DFT results

When Rb$_{4}$PtPdC$_{4}$(11$\bar{2}$0) (space group P$\bar{3}$m1) (8.0 Å film) is calculated with PBEsol, the E$_{vac}$ − E$_{CBM}$ is 1.82 eV. When a two-dimensional (2D) nanosheet of In$_{2}$PBr (space group Pmn2$_{1}$) (1 layer) is calculated with PBEsol+D3, the E$_{vac}$ − E$_{CBM}$ is 5.06 eV. We ran r²SCAN+D3(BJ)-ATM on the (010) surface of Mg3Cd2O5 (space group Immm) (8.9 Å film) and found that its E$_{vac}$ − E$_{CBM}$ is 3.00 eV. We ran r2SCAN on the (110) surface of LiAlH4 (space group P-43m) (5.7 Å film) and found that its E$_{vac}$ − E$_{CBM}$ is 2.30 eV. We ran HSE06 on ordered Si$_{0.5}$Ge$_{0.25}$Sn$_{0.25}$(11$\bar{2}$0) (space group R3m) (6.1 Å film, hydrogen-capped) and found that its E$_{vac}$ − E$_{CBM}$ is 2.99 eV. When rutile CrO$_{2}$(001) (5.8 Å film) is calculated with WC, the E$_{vac}$ − E$_{CBM}$ is 5.70 eV. We ran PBE on the (100) surface of KMgSb (space group P4/nmm) (19.4 Å film) and found that its E$_{vac}$ − E$_{CBM}$ is 2.62 eV. When Cs$_{2}$ZrI$_{6}$(111) (space group Fm$\bar{3}$m) (20.0 Å film) is calculated with PBE, the E$_{vac}$ − E$_{CBM}$ is 3.65 eV. We ran PBE on anticotunnite Na$_{2}$S(001) (4.2 Å film) and found that its E$_{vac}$ − E$_{CBM}$ is 1.37 eV. We ran revTPSS on the (100) surface of Pb5S4Se (space group C2/m) (6.2 Å film) and found that its E$_{vac}$ − E$_{CBM}$ is 3.89 eV. When SiGe$_{2}$N$_{4}$(010) (space group P2$_{1}$/m) (4.5 Å film) is calculated with PBEsol, the E$_{vac}$ − E$_{CBM}$ is 5.53 eV. We ran HSE06@PBE on zinc blende Si$_{0.5}$Ge$_{0.5}$(110) (5.9 Å film, hydrogen-capped) and found that its E$_{vac}$ − E$_{CBM}$ is 2.89 eV. When ordered InP$_{0.5}$As$_{0.5}$(11$\bar{2}$0) (space group P3m1) (8.4 Å film) is calculated with PBEsol, the E$_{vac}$ − E$_{CBM}$ is 3.96 eV. We ran PBEsol on CaPbF$_{4}$(010) (space group P2$_{1}$/m) (3.8 Å film) and found that its E$_{vac}$ − E$_{CBM}$ is 1.96 eV. When a (0001)-oriented surface of sapphire (Al$_{2}$O$_{3}$) (8.7 Å film) is calculated with HSE06@PBE, the E$_{vac}$ − E$_{CBM}$ is 1.42 eV. Experiment gives Al2O3 (amorphous) an electron affinity of 3 eV. When the (0001) surface of hexagonal-diamond Ge (space group P63/mmc) (10.1 Å film, hydrogen-capped) is calculated with HSE06, the E$_{vac}$ − E$_{CBM}$ is 3.96 eV. We ran PBE on the (010) surface of Ta2O5 (space group Cmmm) (19.5 Å film) and found that its E$_{vac}$ − E$_{CBM}$ is 4.63 eV. Measurements on Ta2O5 (phase not stated) find an electron affinity of 3.2 eV. We ran r2SCAN on the (010) surface of CdZnSe2 (space group Pmc21) (21.6 Å film) and found that its E$_{vac}$ − E$_{CBM}$ is 4.25 eV. When a two-dimensional (2D) nanosheet of ordered GaTe$_{0.5}$Se$_{0.5}$ (space group P3m1) (1 layer) is calculated with revPBE+D3(BJ) (remark: doubtful), the E$_{vac}$ − E$_{CBM}$ is 3.74 eV. When HgSiN$_{2}$(11$\bar{2}$0) (space group P3m1) (6.3 Å film) is calculated with LDA (remark: doubtful: the cells may differ in a second way, such as a distortion that only some of them made, so their differences needn't come from the stated change), the E$_{vac}$ − E$_{CBM}$ is 3.42 eV. When CuNbO$_{3}$(100) (space group C2/m) (10.2 Å film) is calculated with PBE, the E$_{vac}$ − E$_{CBM}$ is 4.10 eV. We ran r²SCAN+D3(BJ)-ATM on a two-dimensional (2D) nanosheet of MoSSe (space group Pnma) (4 layers) and found that its E$_{vac}$ − E$_{CBM}$ is 4.17 eV. We ran PBE+D3(BJ) on a two-dimensional (2D) nanosheet of 4H-SnS$_{2}$ (space group P6$_{3}$mc) (1 layer) and found that its E$_{vac}$ − E$_{CBM}$ is 5.19 eV. In experiments on SnS2 (P-3m1), the electron affinity is 4.2 eV. We ran LDA on a two-dimensional (2D) nanosheet of InS (space group P$\bar{6}$m2) (2 layers) and found that its E$_{vac}$ − E$_{CBM}$ is 5.08 eV. When the (010) surface of monoclinic NaOH (space group P21/m) (6.7 Å film) is calculated with r2SCAN, the E$_{vac}$ − E$_{CBM}$ is 1.09 eV. When Au$_{2}$O$_{3}$(010) (space group Fdd2) (9.7 Å film) is calculated with PBEsol, the E$_{vac}$ − E$_{CBM}$ is 5.99 eV. We ran r²SCAN+rVV10 on a two-dimensional (2D) nanosheet of ordered Sn$_{0.75}$Ge$_{0.25}$Se (space group Cm) (1 layer) (remark: doubtful) and found that its E$_{vac}$ − E$_{CBM}$ is 3.72 eV. When the (11-20) surface of MgZnSSe (space group P3m1) (4.0 Å film) is calculated with r2SCAN, the E$_{vac}$ − E$_{CBM}$ is 2.98 eV. When GeSiCSn(11$\bar{2}$0) (space group P3m1) (3.7 Å film) is calculated with PBE, the E$_{vac}$ − E$_{CBM}$ is 3.98 eV. We ran PBE on wurtzite GaSb(11$\bar{2}$0) (space group P6$_{3}$mc) (6.6 Å film) and found that its E$_{vac}$ − E$_{CBM}$ is 4.36 eV. Experiment gives GaSb (cubic, F-43m) an electron affinity of 4.06 eV (300 K). When 2H-SiC(10$\bar{1}$0) (space group P6$_{3}$mc) (5.3 Å film, hydrogen-capped) is calculated with HSE06@PBE, the E$_{vac}$ − E$_{CBM}$ is 1.24 eV. We ran PBE on the (010) surface of SnPbSTe (space group Cm) (4.4 Å film) and found that its E$_{vac}$ − E$_{CBM}$ is 3.44 eV.